[HSE06] La3Bi2Te (11-20) [P-3m1, no. 164], 6.9 Å film: DOS within ~0.2 eV of EF = 0.403 states/eV per atom
[r²SCAN] SnGaF5 [C2/c], Tl substituting for Sn, 1 in 4: total magnetization of the cell = 0.999 Bohr magnetons, highest spin moment of any atom = 0.465 Bohr magnetons
[HISS] MgPdF4 (010) [Cmmm, no. 65], 6.7 Å film (remark: doubtful: it includes the strain energy of another functional's geometry): surface energy per unit area = 0.5 J m⁻²
[r²SCAN+D3(BJ)-ATM] YAgSe2 (10-10) [P-3m1, no. 164], 13.9 Å film: surface energy per unit area = 0.8 J m⁻²